We ran ωB97M-V/SMD//B3LYP-D4 on the aqueous cleavage of the B-N bond of B(OH)2-NHSiH3 (a cluster model of SiBN) by F⁻ (3 further explicit waters, etchant at 1 mol/L, associative path) (remark: this method missed its lab check) and found that its electronic energy of the entrance-channel complex relative to the separated-reactant asymptote is -46.0 kJ/mol, its electronic energy ΔE of the first TS (formation of the boron-fluorine bond) with the isolated reactants as zero is -3.2 kJ/mol, its electronic energy of INT1 (adduct) relative to the isolated reactants is -29.3 kJ/mol, its Eel(TS2, H transfer) − Eel(separated reactants) is 2.9 kJ/mol, its electronic energy of the second reaction intermediate (adduct) measured from the reactants at infinite separation is -3.2 kJ/mol and its electronic energy of TS3 (H transfer) relative to the separated reactants is 14.5 kJ/mol.
When the etch step (*Si)2(*SiCl)Si• + BCl3(g) → (*Si)2(*SiCl)SiCl + BCl2(g) (the dangling bond taking Cl from BCl3) on Si(100)-(2×1), with one Cl on each dimer atom (1.18 nm² cell) is calculated with r²SCAN+rVV10, the d_Si-Cl (new bond, product) is 2.06 angstrom.
We ran DFT-r2SCAN on an In atom (bonded to 5 O; to 4 O without the defect; 3.95 Å from the defect) at an O vacancy (charge 0; the missing O was bonded to 2 Ga and 1 Zn; nearest metals Zn at 1.6 Å, Ga at 1.6 Å, Ga at 1.6 Å, Ga at 3.1 Å and Ga at 3.3 Å) in amorphous In-Ga-Zn oxide (In:Ga:Zn = 1:2:1) (remark: such values missed their lab check, which had only other elements; a learned potential made the glass) and found that its nuclear quadrupole interaction constant C_Q(¹¹⁵In) is -370 MHz and its EFG asymmetry parameter η is 0.27.
We ran DFT-r2SCAN on an O atom (bonded to 1 Ga and 3 Zn; 2.79 Å from the defect) at an O vacancy holding one H (charge -1; as H on metal; the missing O was bonded to 1 In and 3 Zn; nearest metals Ga at 1.5 Å, In at 1.8 Å, Zn at 2.5 Å, Zn at 2.6 Å and Zn at 3.3 Å) in amorphous phase of In-Ga-Zn-O with 1:1:4 cation stoichiometry (remark: such values missed their lab check; a learned potential made the glass; metals trap two of the electrons, and in HSE06 such forms are almost never as stable as charge +1) and found that its ¹⁷O C_Q is 2.73 MHz and its EFG asymmetry parameter η is 0.37.